Simulation summary

HBr-treated amorphous InGaZnO₄ (bare before treatment, 6.0 HBr/nm² adsorbed), simulation cell with a 1.16 nm² cross-section parallel to the surface / r2SCAN+rVV10 (remark: a rebuilt layer, which a real surface needn't reach; from a provisional projection; one patch of a glass that a learned potential made) / ⟨ICOHP⟩ of intact Zn–O back bonds, before modification, surface Zn sites taking up 1 added Br: -1.80 eV / mean ICOHP of the intact Zn–O back bonds after modification, for surface Zn bonded to 1 added Br: -1.83 eV
La₂O₃(0001) (hexagonal), starting from the bare surface, with 5.8 O per square nanometre exchanged for 2 Br apiece, simulation cell with a 1.20 nm² cross-section parallel to the surface / r2SCAN+rVV10 (remark: a rebuilt layer, which a real surface needn't reach; from a provisional projection) / ⟨ICOHP⟩ of intact La–O back bonds, before modification, surface La sites taking up 1 added Br: -3.25 eV / mean ICOHP of the intact La–O back bonds after modification, for surface La bonded to 1 added Br: -3.05 eV